[HSE06 hybrid DFT] orthorhombic Ge1 Mo3 Si5(010) surface (space group Imm2, orthorhombic), slab thickness = 19.3 Å (remark: doubtful: it includes the strain energy of another functional's geometry): surface energy = 3.1 J/m2
[HSE06 hybrid DFT] tetragonal Nb4 Rh1 Ta3(110) surface (space group P4/mmm, tetragonal), slab thickness = 11.5 Å (remark: doubtful: it includes the strain energy of another functional's geometry): surface energy = 2.5 J/m2
[rev-vdW-DF2] tetragonal Co5 Rh4(110) surface (space group I4/mmm, tetragonal), slab thickness = 10.8 Å (remark: doubtful: it includes the strain energy of another functional's geometry): surface energy = 2.6 J/m2
[EAM (force field)] rhombohedral Au1 Ni1 Pd2(11-20) surface (space group R-3m, rhombohedral), slab thickness = 9.6 Å: surface energy = 1.5 J/m2
[SevenNet-0 (machine-learned potential)] tetragonal Al5 Co4 Fe1(110) surface (space group P4/mmm, tetragonal), slab thickness = 6.0 Å: surface energy = 2.1 J/m2
[r2SCAN meta-GGA] tetragonal Ca1 Cu4 Zn4(100) surface (space group I4/m, tetragonal), slab thickness = 8.2 Å (remark: doubtful: the cells may differ in a second way, such as a distortion that only some of them made, so their differences needn't come from the stated change): surface energy = 0.8 J/m2
[optPBE-vdW] ScHfRhZn (space group P4mm), (110) surface, 9.1 Å film (remark: doubtful: it includes the strain energy of another functional's geometry): surface energy = 1.5 J/m2
[vdW-DF2] Sc3Rh2PdGa3 (space group P-62m), (10-10) surface, 18.6 Å film (remark: doubtful: it includes the strain energy of another functional's geometry): surface energy = 1.2 J/m2